Task: estimate the DFT (PBEsol) result for YLiSi (P-62m) (-1.2% biaxial strain in the (0001) plane).
Answer: lattice constant a 6.855 Å, lattice constant c 4.238 Å, density 3.579 g/cm³, mean distance to the nearest neighbour 2.756 Å, shortest distance from Si to its first shell of neighbours 2.647 Å and longest distance from Si to its first shell of neighbours 2.953 Å
When unstrained YLiSi (Fe2P type, P-62m) is measured, a = 7.023, c = 4.212 Å.